compound; symmetry; case; theory; enthalpy per atom at 15% tensile strain relative to zero strain [meV atom⁻¹]; enthalpy per atom at 17.5% tensile strain relative to zero strain [meV atom⁻¹]; enthalpy per atom at 20% tensile strain relative to zero strain [meV atom⁻¹]; enthalpy per atom at 22.5% tensile strain relative to zero strain [meV atom⁻¹]; enthalpy per atom at 25% tensile strain relative to zero strain [meV atom⁻¹]; enthalpy per atom at 27.5% tensile strain relative to zero strain [meV atom⁻¹]
SiC; F-43m, #216; uniaxial tension along [100] superimposed on a constant hydrostatic tensile stress of 2 GPa, other stress components relaxed, stress and strain relative to the hydrostatic state; r2SCAN meta-GGA; 262.5; 355.7; 461.2; 578.0; 704.9; 840.5